PBE predicts that monoclinic WMo$_2$VTe$_8$ (Pm) (remark: doubtful: it includes the strain energy of another functional's geometry) has a ΔH$_f$ of -0.16 eV atom⁻¹.